First-principles data

adsorbate-free Mo(110) against non-crystalline Si₃N₄ with 4.3 NH₂ and 4.3 NH per square nanometre, initial uptake of dicarbonyl(methylcyclopentadienyl)(nitrosyl)molybdenum after the inhibitor acetylacetone (enol) (100 Pa; a layer with a one-molecule gap in each cell wherever it stays), precursor at 10 Pa
functional: transition-state theory on r2SCAN+rVV10 (no better than guessing on published processes)
remark: this method missed its lab check on sticking probabilities; first steps on ideal surfaces, not a film's selectivity; one patch of a glass that a learned potential made; the slab has a lower form; this approach missed its lab check on selectivity; uptake on Mo(110) may be too high
log10 of the Mo(110)/Si₃N₄ uptake rate ratio at 150 °C: 11.4
log10 of the Mo(110)/Si₃N₄ uptake rate ratio at 250 °C: 10.3
log10 of the Mo(110)/Si₃N₄ uptake rate ratio at 350 °C: 9.5